RPBE on r²SCAN geometries gives one impact of a neutral 50 eV Ar atom on initially bare Si(100), with buckled dimers (p(2×2)), after adding 13.5 F per nm² (incident at 75° from the normal, on a line that passes 1.42 Å from F 0.9 Å above the top and 1.69 Å from F 0.3 Å above the top, slab at 0 K, at the moment of the greatest force on the projectile) (remark: not checked against measurements; one trajectory, not a mean) a potential energy V (zero for the slab at rest with the projectile far away) of 4.48 eV.
PBEsol on r²SCAN geometries predicts that one impact of a neutral 6.8 eV Xe atom on pristine Pt(111) (incident at 30° from the normal, on a line that passes 0.53 Å from Pt at the top and 0.58 Å from Pt 2.3 Å below the top, slab at 0 K, at the moment of the greatest force on the projectile) (remark: not checked against measurements; one trajectory, not a mean) has a potential energy V (zero for the slab at rest with the projectile far away) of 3.65 eV.